Computed values

LAK on r²SCAN geometries gives a Ga atom (bonded to 4 O; 3.42 Å from the defect) at an O vacancy holding one H (charge +1; as H on metal; the missing O was bonded to 2 In and 1 Ga; nearest metals Ga at 1.5 Å, In at 2.2 Å, In at 2.7 Å, Ga at 3.5 Å and Ga at 3.6 Å) in a-InGaZnO4 (cooling rate 270 K/ps) (remark: such values missed their lab check; a learned potential made the glass) a quadrupole coupling C_Q of ⁷¹Ga of 11.5 MHz.

HSE06 on r²SCAN geometries predicts that a Ga atom (bonded to 4 O; 3.24 Å from the defect) at an O vacancy holding two H (charge 0; as two H on metals; the missing O was bonded to 3 Ga; nearest metals Ga at 1.8 Å, Ga at 1.8 Å, Ga at 2.5 Å, Ga at 3.1 Å and Ga at 3.5 Å) in amorphous Ga2O3 (remark: such values missed their lab check; a learned potential made the glass) has a quadrupole coupling C_Q of ⁷¹Ga of 25.3 MHz.